DFT results

- α-germanium, C_Ge–H_i complex, ground-state configuration in each charge state: HSE06 hybrid DFT ΔEf (q = 0) at a hydrostatic volume change ΔV/V0 = -1.5% -74 meV, ΔEf (q = 0) at a hydrostatic volume change ΔV/V0 = +1.5% 69 meV, ΔEf at -2% biaxial strain in the (001) plane, lowest-energy defect orientation, q = 0 -151 meV, ΔEf at +2% biaxial strain in the (001) plane, lowest-energy defect orientation, q = 0 101 meV, change in defect formation energy at -1% strain under uniaxial stress along [110] for charge state 0, most favorable orientation -85 meV, change in defect formation energy at +1% strain under uniaxial stress along [110] for charge state 0, most favorable orientation -27 meV
- ferroelectric orthorhombic hafnium oxide, Mg_Hf–v_O complex, ground-state configuration in each charge state: HSE06 hybrid DFT (remark: not checked against measurements) ΔEf (q = 0) at a hydrostatic volume change ΔV/V0 = -1.5% -1 meV, ΔEf (q = 0) at a hydrostatic volume change ΔV/V0 = +1.5% -16 meV, change in defect formation energy at -2% biaxial strain in the (001) plane for charge state 0 -191 meV, change in defect formation energy at +2% biaxial strain in the (001) plane for charge state 0 33 meV, change in defect formation energy at -1% strain under uniaxial stress along [100], charge state 0 -38 meV, change in defect formation energy at +1% strain under uniaxial stress along [100], charge state 0 24 meV
- rock-salt titanium carbide in Fm-3m, No. 225, Rh_Ti: DFT (PBEsol) (remark: not checked against measurements) change in defect formation energy at -1.5% volumetric strain under hydrostatic deformation -12 meV, change in defect formation energy at +1.5% volumetric strain under hydrostatic deformation 13 meV, E_f(ε) − E_f(0) for biaxial strain ε = -2% in the (001) plane -29 meV, E_f(ε) − E_f(0) for biaxial strain ε = +2% in the (001) plane 28 meV, strain-induced shift in formation energy, uniaxial stress along [100], ε = -1% -5 meV, strain-induced shift in formation energy, uniaxial stress along [100], ε = +1% 5 meV
- cubic gallium phosphide, O_P–Si_Ga complex, ground-state configuration in each charge state: HSE06 hybrid DFT (remark: not checked against measurements) ΔEf (q = 0) at a hydrostatic volume change ΔV/V0 = -1.5% -150 meV, ΔEf (q = 0) at a hydrostatic volume change ΔV/V0 = +1.5% 138 meV, ΔEf at -2% biaxial strain in the (001) plane, lowest-energy defect orientation, q = 0 -625 meV, ΔEf at +2% biaxial strain in the (001) plane, lowest-energy defect orientation, q = 0 24 meV, change in defect formation energy at -1% strain under uniaxial stress along [110] for charge state 0, most favorable orientation -168 meV, change in defect formation energy at +1% strain under uniaxial stress along [110] for charge state 0, most favorable orientation -16 meV
- α-Al2O3 in R-3c, Ni on Al's site, in its lowest form at each charge: HSE06 hybrid DFT (remark: the supercell may bias an open shell's anisotropy; not checked against measurements) ΔEf (q = 0) at a hydrostatic volume change ΔV/V0 = -1.5% 31 meV, ΔEf (q = 0) at a hydrostatic volume change ΔV/V0 = +1.5% -30 meV, change in defect formation energy at -2% biaxial strain in the (001) plane for charge state 0 57 meV, change in defect formation energy at +2% biaxial strain in the (001) plane for charge state 0 -75 meV, change in defect formation energy at -1% strain under uniaxial stress along [100] for charge state 0, most favorable orientation -15 meV, change in defect formation energy at +1% strain under uniaxial stress along [100] for charge state 0, most favorable orientation -42 meV
- wurtzite AlN in P63mc, Mg on Al's site next to Si on Al's site, in its lowest form at each charge: HSE06 hybrid DFT (remark: not checked against measurements) hydrostatic strain-induced shift in formation energy for charge state q = +1 at ΔV/V = -1.5%, with EF at the valence band maximum 34 meV, hydrostatic strain-induced shift in formation energy for charge state q = +1 at ΔV/V = +1.5%, with EF at the valence band maximum -35 meV, ΔE_form (-2% biaxial strain, (001) plane, q = +1, EF at VBM) 19 meV, ΔE_form (+2% biaxial strain, (001) plane, q = +1, EF at VBM) -22 meV, E_form(ε = -1%) − E_form(ε = 0), uniaxial σ ∥ [100], q = +1, EF = EV, lowest-energy orientation -6 meV, E_form(ε = +1%) − E_form(ε = 0), uniaxial σ ∥ [100], q = +1, EF = EV, lowest-energy orientation -11 meV
- β-Ga2O3 in C2/m, Ge on Ga's site next to a vacancy of Ga, in its lowest form at each charge: HSE06 hybrid DFT (remark: not checked against measurements) hydrostatic strain-induced shift in formation energy for charge state q = -2 at ΔV/V = -1.5%, with EF at the valence band maximum -5 meV, hydrostatic strain-induced shift in formation energy for charge state q = -2 at ΔV/V = +1.5%, with EF at the valence band maximum -11 meV, ΔE_form (-2% biaxial strain, (001) plane, q = -2, EF at VBM) -286 meV, ΔE_form (+2% biaxial strain, (001) plane, q = -2, EF at VBM) -66 meV, ΔEf (q = -2, EF = E_VBM) at -1% strain under uniaxial stress along [100] 84 meV, ΔEf (q = -2, EF = E_VBM) at +1% strain under uniaxial stress along [100] -99 meV
- beta-Si3N4 in P63/m, C on Si's site next to a vacancy of N, in its lowest form at each charge: HSE06 hybrid DFT (remark: the supercell may bias an open shell's anisotropy; not checked against measurements) ΔEf (q = 0) at a hydrostatic volume change ΔV/V0 = -1.5% -255 meV, ΔEf (q = 0) at a hydrostatic volume change ΔV/V0 = +1.5% 232 meV, change in defect formation energy at -2% biaxial strain in the (001) plane for charge state 0 -444 meV, change in defect formation energy at +2% biaxial strain in the (001) plane for charge state 0 241 meV, change in defect formation energy at -1% strain under uniaxial stress along [100] for charge state 0, most favorable orientation -214 meV, change in defect formation energy at +1% strain under uniaxial stress along [100] for charge state 0, most favorable orientation -60 meV
- 4H-silicon carbide in P63mc, No. 186, Y_Si, ground-state configuration in each charge state: HSE06 hybrid DFT (remark: not checked against measurements) ΔEf (q = 0) at a hydrostatic volume change ΔV/V0 = -1.5% 305 meV, ΔEf (q = 0) at a hydrostatic volume change ΔV/V0 = +1.5% -299 meV, change in defect formation energy at -2% biaxial strain in the (001) plane for charge state 0 818 meV, change in defect formation energy at +2% biaxial strain in the (001) plane for charge state 0 -837 meV, change in defect formation energy at -1% strain under uniaxial stress along [100] for charge state 0, most favorable orientation 149 meV, change in defect formation energy at +1% strain under uniaxial stress along [100] for charge state 0, most favorable orientation -179 meV
- HfZrO4 in Pc, Y on Zr's site, an ordered alloy, in its lowest form at each charge: HSE06 hybrid DFT (remark: not checked against measurements) hydrostatic strain-induced shift in formation energy for charge state q = -1 at ΔV/V = -1.5%, with EF at the valence band maximum 138 meV, hydrostatic strain-induced shift in formation energy for charge state q = -1 at ΔV/V = +1.5%, with EF at the valence band maximum -128 meV, ΔE_form (-2% biaxial strain, (001) plane, q = -1, EF at VBM) 228 meV, ΔE_form (+2% biaxial strain, (001) plane, q = -1, EF at VBM) -192 meV, ΔEf (q = -1, EF = E_VBM) at -1% strain under uniaxial stress along [100] 7 meV, ΔEf (q = -1, EF = E_VBM) at +1% strain under uniaxial stress along [100] -5 meV
- wurtzite gallium nitride in P63mc, No. 186, Si_N, ground-state configuration in each charge state: HSE06 hybrid DFT (remark: not checked against measurements) ΔEf (q = 0) at a hydrostatic volume change ΔV/V0 = -1.5% 328 meV, ΔEf (q = 0) at a hydrostatic volume change ΔV/V0 = +1.5% -320 meV, change in defect formation energy at -2% biaxial strain in the (001) plane for charge state 0 535 meV, change in defect formation energy at +2% biaxial strain in the (001) plane for charge state 0 -692 meV, change in defect formation energy at -1% strain under uniaxial stress along [100] for charge state 0, most favorable orientation 38 meV, change in defect formation energy at +1% strain under uniaxial stress along [100] for charge state 0, most favorable orientation -136 meV
- c-silicon, W_Si, ground-state configuration in each charge state: HSE06 hybrid DFT hydrostatic strain-induced shift in formation energy for charge state q = -1 at ΔV/V = -1.5%, with EF at the valence band maximum 45 meV, hydrostatic strain-induced shift in formation energy for charge state q = -1 at ΔV/V = +1.5%, with EF at the valence band maximum -45 meV, E_form(ε = -1%) − E_form(ε = 0), uniaxial σ ∥ [110], q = -1, EF = EV, lowest-energy orientation -73 meV, E_form(ε = +1%) − E_form(ε = 0), uniaxial σ ∥ [110], q = -1, EF = EV, lowest-energy orientation -70 meV
- CaF2 in Fm-3m, O on F's site next to interstitial H, in its lowest form at each charge: HSE06 hybrid DFT (remark: the pair may not be bound; not checked against measurements) hydrostatic strain-induced shift in formation energy for charge state q = +2 at ΔV/V = -1.5%, with EF at the valence band maximum 137 meV, hydrostatic strain-induced shift in formation energy for charge state q = +2 at ΔV/V = +1.5%, with EF at the valence band maximum -138 meV, strain-induced change in formation energy of the defect in charge state +2 with the Fermi level at the valence band maximum, most favourable orientation, (001) biaxial strain of -2% 347 meV, strain-induced change in formation energy of the defect in charge state +2 with the Fermi level at the valence band maximum, most favourable orientation, (001) biaxial strain of +2% -117 meV, E_form(ε = -1%) − E_form(ε = 0), uniaxial σ ∥ [110], q = +2, EF = EV, lowest-energy orientation 36 meV, E_form(ε = +1%) − E_form(ε = 0), uniaxial σ ∥ [110], q = +2, EF = EV, lowest-energy orientation -32 meV
- diamond (carbon), As_C–B_C complex, ground-state configuration in each charge state: HSE06 hybrid DFT ΔEf (q = 0) at a hydrostatic volume change ΔV/V0 = -1.5% 546 meV, ΔEf (q = 0) at a hydrostatic volume change ΔV/V0 = +1.5% -534 meV, ΔEf at -2% biaxial strain in the (001) plane, lowest-energy defect orientation, q = 0 1294 meV, ΔEf at +2% biaxial strain in the (001) plane, lowest-energy defect orientation, q = 0 -1239 meV, change in defect formation energy at -1% strain under uniaxial stress along [110] for charge state 0, most favorable orientation 315 meV, change in defect formation energy at +1% strain under uniaxial stress along [110] for charge state 0, most favorable orientation -312 meV
- face-centered cubic gold, Sb_Au: DFT (PBEsol) (remark: this method missed its lab check) change in defect formation energy at -1.5% volumetric strain under hydrostatic deformation 118 meV, change in defect formation energy at +1.5% volumetric strain under hydrostatic deformation -115 meV, E_f(ε) − E_f(0) for biaxial strain ε = -2% in the (111) plane 56 meV, E_f(ε) − E_f(0) for biaxial strain ε = +2% in the (111) plane -129 meV, strain-induced shift in formation energy, uniaxial stress along [100], ε = -1% 3 meV, strain-induced shift in formation energy, uniaxial stress along [100], ε = +1% -9 meV
- InGaZnO4 in P2/m, Al on Zn's site next to N on O's site, with its cations ordered, in its lowest form at each charge: HSE06 hybrid DFT (remark: not checked against measurements) ΔEf (q = 0) at a hydrostatic volume change ΔV/V0 = -1.5% -72 meV, ΔEf (q = 0) at a hydrostatic volume change ΔV/V0 = +1.5% 72 meV, change in defect formation energy at -2% biaxial strain in the (001) plane for charge state 0 -119 meV, change in defect formation energy at +2% biaxial strain in the (001) plane for charge state 0 141 meV, change in defect formation energy at -1% strain under uniaxial stress along [100], charge state 0 -25 meV, change in defect formation energy at +1% strain under uniaxial stress along [100], charge state 0 26 meV
- magnesium oxide in Fm-3m, No. 225, N_O–v_Mg complex, ground-state configuration in each charge state: HSE06 hybrid DFT (remark: the supercell may bias an open shell's anisotropy; not checked against measurements) hydrostatic strain-induced shift in formation energy for charge state q = +1 at ΔV/V = -1.5%, with EF at the valence band maximum 118 meV, hydrostatic strain-induced shift in formation energy for charge state q = +1 at ΔV/V = +1.5%, with EF at the valence band maximum -127 meV, strain-induced change in formation energy of the defect in charge state +1 with the Fermi level at the valence band maximum, most favourable orientation, (001) biaxial strain of -2% 121 meV, strain-induced change in formation energy of the defect in charge state +1 with the Fermi level at the valence band maximum, most favourable orientation, (001) biaxial strain of +2% -295 meV, E_form(ε = -1%) − E_form(ε = 0), uniaxial σ ∥ [110], q = +1, EF = EV, lowest-energy orientation 18 meV, E_form(ε = +1%) − E_form(ε = 0), uniaxial σ ∥ [110], q = +1, EF = EV, lowest-energy orientation -29 meV
- zinc-blende GaAs in F-43m, Cl on As's site, in its lowest form at each charge: HSE06 hybrid DFT ΔEf (q = 0) at a hydrostatic volume change ΔV/V0 = -1.5% 10 meV, ΔEf (q = 0) at a hydrostatic volume change ΔV/V0 = +1.5% -18 meV, ΔEf at -2% biaxial strain in the (001) plane, lowest-energy defect orientation, q = 0 -294 meV, change in defect formation energy at -1% strain under uniaxial stress along [110] for charge state 0, most favorable orientation -124 meV, change in defect formation energy at +1% strain under uniaxial stress along [110] for charge state 0, most favorable orientation -45 meV
- B2 RuAl in Pm-3m, Li on Al's site: DFT (PBEsol) (remark: not checked against measurements) change in defect formation energy at -1.5% volumetric strain under hydrostatic deformation -37 meV, change in defect formation energy at +1.5% volumetric strain under hydrostatic deformation 30 meV, E_f(ε) − E_f(0) for biaxial strain ε = -2% in the (001) plane -81 meV, E_f(ε) − E_f(0) for biaxial strain ε = +2% in the (001) plane 10 meV, strain-induced shift in formation energy, uniaxial stress along [100], ε = -1% -11 meV, strain-induced shift in formation energy, uniaxial stress along [100], ε = +1% 5 meV
- hcp Ru in P63/mmc, Zr on Ru's site: DFT (PBEsol) (remark: this method missed its lab check) change in defect formation energy at -1.5% volumetric strain under hydrostatic deformation 209 meV, change in defect formation energy at +1.5% volumetric strain under hydrostatic deformation -207 meV, E_f(ε) − E_f(0) for biaxial strain ε = -2% in the (001) plane 337 meV, E_f(ε) − E_f(0) for biaxial strain ε = +2% in the (001) plane -327 meV, strain-induced shift in formation energy, uniaxial stress along [100], ε = -1% 59 meV, strain-induced shift in formation energy, uniaxial stress along [100], ε = +1% -62 meV
- cubic boron arsenide in F-43m, No. 216, C_As–H_i complex, ground-state configuration in each charge state: HSE06 hybrid DFT (remark: not checked against measurements) ΔEf (q = 0) at a hydrostatic volume change ΔV/V0 = -1.5% -119 meV, ΔEf (q = 0) at a hydrostatic volume change ΔV/V0 = +1.5% 114 meV, ΔEf at -2% biaxial strain in the (001) plane, lowest-energy defect orientation, q = 0 -252 meV, ΔEf at +2% biaxial strain in the (001) plane, lowest-energy defect orientation, q = 0 220 meV, change in defect formation energy at -1% strain under uniaxial stress along [110] for charge state 0, most favorable orientation -104 meV, change in defect formation energy at +1% strain under uniaxial stress along [110] for charge state 0, most favorable orientation 11 meV
- zinc-blende boron nitride, C_N–H_i complex, ground-state configuration in each charge state: HSE06 hybrid DFT (remark: not checked against measurements) ΔEf (q = 0) at a hydrostatic volume change ΔV/V0 = -1.5% 145 meV, ΔEf (q = 0) at a hydrostatic volume change ΔV/V0 = +1.5% -142 meV, ΔEf at -2% biaxial strain in the (001) plane, lowest-energy defect orientation, q = 0 270 meV, ΔEf at +2% biaxial strain in the (001) plane, lowest-energy defect orientation, q = 0 -357 meV, change in defect formation energy at -1% strain under uniaxial stress along [110] for charge state 0, most favorable orientation 68 meV, change in defect formation energy at +1% strain under uniaxial stress along [110] for charge state 0, most favorable orientation -112 meV
- hafnium silicate in I41/amd, No. 141, F_O–v_Hf complex, ground-state configuration in each charge state: HSE06 hybrid DFT (remark: not checked against measurements) hydrostatic strain-induced shift in formation energy for charge state q = -1 at ΔV/V = -1.5%, with EF at the valence band maximum 88 meV, hydrostatic strain-induced shift in formation energy for charge state q = -1 at ΔV/V = +1.5%, with EF at the valence band maximum -142 meV, ΔE_form (-2% biaxial strain, (001) plane, q = -1, EF at VBM) -85 meV, ΔE_form (+2% biaxial strain, (001) plane, q = -1, EF at VBM) -248 meV, E_form(ε = -1%) − E_form(ε = 0), uniaxial σ ∥ [100], q = -1, EF = EV, lowest-energy orientation -62 meV, E_form(ε = +1%) − E_form(ε = 0), uniaxial σ ∥ [100], q = -1, EF = EV, lowest-energy orientation -100 meV
- bixbyite indium oxide in Ia-3, No. 206, Ti_In–O_i complex, ground-state configuration in each charge state: HSE06 hybrid DFT (remark: not checked against measurements) hydrostatic strain-induced shift in formation energy for charge state q = +1 at ΔV/V = -1.5%, with EF at the valence band maximum -8 meV, hydrostatic strain-induced shift in formation energy for charge state q = +1 at ΔV/V = +1.5%, with EF at the valence band maximum 8 meV, strain-induced change in formation energy of the defect in charge state +1 with the Fermi level at the valence band maximum, most favourable orientation, (001) biaxial strain of -2% -28 meV, strain-induced change in formation energy of the defect in charge state +1 with the Fermi level at the valence band maximum, most favourable orientation, (001) biaxial strain of +2% 3 meV, E_form(ε = -1%) − E_form(ε = 0), uniaxial σ ∥ [110], q = +1, EF = EV, lowest-energy orientation -15 meV, E_form(ε = +1%) − E_form(ε = 0), uniaxial σ ∥ [110], q = +1, EF = EV, lowest-energy orientation -15 meV
- m-zirconia, Se_O, ground-state configuration in each charge state: HSE06 hybrid DFT (remark: not checked against measurements) ΔEf (q = 0) at a hydrostatic volume change ΔV/V0 = -1.5% 106 meV, ΔEf (q = 0) at a hydrostatic volume change ΔV/V0 = +1.5% -133 meV, change in defect formation energy at -2% biaxial strain in the (001) plane for charge state 0 764 meV, change in defect formation energy at +2% biaxial strain in the (001) plane for charge state 0 -663 meV, change in defect formation energy at -1% strain under uniaxial stress along [100], charge state 0 14 meV, change in defect formation energy at +1% strain under uniaxial stress along [100], charge state 0 -26 meV
- alpha-quartz silica, substitutional vanadium on the Si site, ground-state configuration in each charge state: HSE06 hybrid DFT (remark: the supercell may bias an open shell's anisotropy; not checked against measurements) ΔEf (q = 0) at a hydrostatic volume change ΔV/V0 = -1.5% 34 meV, ΔEf (q = 0) at a hydrostatic volume change ΔV/V0 = +1.5% -33 meV, change in defect formation energy at -2% biaxial strain in the (001) plane for charge state 0 101 meV, change in defect formation energy at +2% biaxial strain in the (001) plane for charge state 0 -101 meV, change in defect formation energy at -1% strain under uniaxial stress along [100] for charge state 0, most favorable orientation 2 meV, change in defect formation energy at +1% strain under uniaxial stress along [100] for charge state 0, most favorable orientation -38 meV
- nickel in Fm-3m, No. 225, Mn_Ni: RPBE (remark: this method missed its lab check) change in defect formation energy at -1.5% volumetric strain under hydrostatic deformation 36 meV, change in defect formation energy at +1.5% volumetric strain under hydrostatic deformation -36 meV, E_f(ε) − E_f(0) for biaxial strain ε = -2% in the (111) plane 74 meV, E_f(ε) − E_f(0) for biaxial strain ε = +2% in the (111) plane -62 meV, strain-induced shift in formation energy, uniaxial stress along [100], ε = -1% 7 meV, strain-induced shift in formation energy, uniaxial stress along [100], ε = +1% -7 meV